gas-phase reaction SnCl2 → SnCl + Cl
functional: PBE0-D3(BJ)
remark: spin-orbit coupling is treated only roughly
bond dissociation enthalpy at 298 K: 379.8 kJ/mol
reaction entropy at 298 K and 1 bar: 113 J/(mol K)

the gas-phase reaction Ag(EtCp) → Ag + EtCp
functional: ωB97M(2)//PBE0-D3(BJ)
remark: not checked against measurements
bond dissociation enthalpy at 298 K: 143.2 kJ/mol

gas-phase reaction HfPh4 → HfPh3 + Ph
functional: ωB97M(2)//PBE0-D3(BJ)
remark: not checked against measurements
bond dissociation enthalpy at 298 K: 389.6 kJ/mol

gas-phase reaction LaEt3 → LaEt2 + Et
functional: ωB97M-V//PBE0-D3(BJ)
remark: not checked against measurements
bond dissociation enthalpy at 298 K: 270.9 kJ/mol
Gibbs energy of reaction at 298 K and 1 bar: 215 kJ/mol
Gibbs energy of reaction at 500 K and 1 bar: 174 kJ/mol
Gibbs energy of reaction at 700 K and 1 bar: 134 kJ/mol

gas-phase reaction WCp(CO)2(NO) → WCp(CO)(NO) + CO
functional: CCSD(T)//PBE0-D3(BJ)
remark: a ground state's spin is unsure
bond dissociation enthalpy at 298 K: 240.3 kJ/mol

gas-phase reaction Ru(CO)4(PMe3) → Ru(CO)4 + PMe3
functional: CCSD(T)//PBE0-D3(BJ)
bond dissociation enthalpy at 298 K: 188.1 kJ/mol

gas-phase reaction YCp2(NMe2) → YCp2 + NMe2
functional: ωB97M(2)//PBE0-D3(BJ)
remark: not checked against measurements
bond dissociation enthalpy at 298 K: 353.9 kJ/mol

the gas-phase reaction Zn(dmamp)2 → Zn(dmamp) + dmamp, dmamp: 1-dimethylamino-2-methyl-2-propoxo
functional: ωB97M(2)//PBE0-D3(BJ)
remark: not checked against measurements
bond dissociation enthalpy at 298 K: 428.7 kJ/mol

gas-phase reaction Ru(C6H6)(dmbd) → Ru(dmbd) + C6H6, dmbd: 2,3-dimethylbutadiene
functional: CCSD(T)//PBE0-D3(BJ)
remark: not checked against measurements
bond dissociation enthalpy at 298 K: 329.7 kJ/mol

gas-phase reaction Sc(NMe2)3 → Sc(NMe2)2 + NMe2
functional: CCSD(T)//PBE0-D3(BJ)
remark: not checked against measurements
bond dissociation enthalpy at 298 K: 375.5 kJ/mol

the gas-phase reaction HfCl2(NMe2)2 → HfCl2(NMe2) + NMe2
functional: ωB97M(2)//PBE0-D3(BJ)
remark: not checked against measurements
bond dissociation enthalpy at 298 K: 404.7 kJ/mol

gas-phase reaction AsH2(NCO) → AsH2 + NCO
functional: ωB97M-V//PBE0-D3(BJ)
remark: not checked against measurements
bond dissociation enthalpy at 298 K: 305.7 kJ/mol
Gibbs energy of reaction at 298 K and 1 bar: 262 kJ/mol
Gibbs energy of reaction at 500 K and 1 bar: 230 kJ/mol
Gibbs energy of reaction at 700 K and 1 bar: 199 kJ/mol

gas-phase reaction CuCl(thf) → CuCl + THF, thf: tetrahydrofuran
functional: ωB97M(2)//PBE0-D3(BJ)
remark: this method missed its lab check
bond dissociation enthalpy at 298 K: 154.4 kJ/mol

gas-phase reaction W(tBu)F5 → WF5 + tBu
functional: PBE0-D3(BJ)
bond dissociation enthalpy at 298 K: 160.4 kJ/mol
reaction entropy at 298 K and 1 bar: 220 J/(mol K)

the gas-phase reaction Ca(OH)2 → Ca(OH) + OH
functional: r2SCAN-D4//PBE0-D3(BJ)
remark: not checked against measurements
bond dissociation enthalpy at 298 K: 445.4 kJ/mol

gas-phase reaction Al(CH2Ph)Cl2 → AlCl2 + CH2Ph
functional: ωB97M(2)//PBE0-D3(BJ)
remark: not checked against measurements
bond dissociation enthalpy at 298 K: 298.1 kJ/mol

the gas-phase reaction NbFCl4 → NbCl4 + F
functional: CCSD(T)//PBE0-D3(BJ)
remark: not checked against measurements
bond dissociation enthalpy at 298 K: 435.6 kJ/mol

gas-phase reaction TiCl3(OEt) → TiCl3 + OEt
functional: ωB97M(2)//PBE0-D3(BJ)
remark: not checked against measurements
bond dissociation enthalpy at 298 K: 406.1 kJ/mol

gas-phase reaction BMe2(acac) → BMe2 + acac, acac: acetylacetonato
functional: PBE0-D3(BJ)
remark: not checked against measurements
bond dissociation enthalpy at 298 K: 536.1 kJ/mol
reaction entropy at 298 K and 1 bar: 229 J/(mol K)

gas-phase reaction InEt3 → InEt2 + Et
functional: ωB97M-V//PBE0-D3(BJ)
remark: not checked against measurements
bond dissociation enthalpy at 298 K: 242.4 kJ/mol
Gibbs energy of reaction at 298 K and 1 bar: 186 kJ/mol
Gibbs energy of reaction at 500 K and 1 bar: 146 kJ/mol
Gibbs energy of reaction at 700 K and 1 bar: 105 kJ/mol

gas-phase reaction Cu(acac)(thf) → Cu(acac) + THF, acac: acetylacetonato, thf: tetrahydrofuran
functional: CCSD(T)//PBE0-D3(BJ)
bond dissociation enthalpy at 298 K: 92.7 kJ/mol

gas-phase reaction SnMe(NMe2)3 → SnMe(NMe2)2 + NMe2
functional: CCSD(T)//PBE0-D3(BJ)
remark: not checked against measurements
bond dissociation enthalpy at 298 K: 256.1 kJ/mol

the gas-phase reaction Mo(C2Me2)(CO)5 → Mo(C2Me2)(CO)4 + CO, C2Me2: 2-butyne
functional: ωB97M-V//PBE0-D3(BJ)
remark: this method missed its lab check
bond dissociation enthalpy at 298 K: 83.2 kJ/mol
Gibbs energy of reaction at 298 K and 1 bar: 39 kJ/mol
Gibbs energy of reaction at 500 K and 1 bar: 9 kJ/mol
Gibbs energy of reaction at 700 K and 1 bar: -20 kJ/mol

the gas-phase reaction B(vinyl)3 → B(vinyl)2 + vinyl
functional: r2SCAN-D4//PBE0-D3(BJ)
remark: not checked against measurements
bond dissociation enthalpy at 298 K: 397.7 kJ/mol